Simulation summary

Compound  Space group  Case  Functional  Remark  Result
MoHfSi2C4  P3m1  -  DFT (PBEsol)  without LO-TO splitting  highest-frequency Γ mode without LO–TO splitting 749 cm⁻¹
CsKMg2As2  P4mm  on the lattice of CsKMg2P2  r2SCAN meta-GGA  -  mean nearest-neighbor separation 2.947 Å; mean distance d_avg of the 4 nearest atoms from the As site 2.682 Å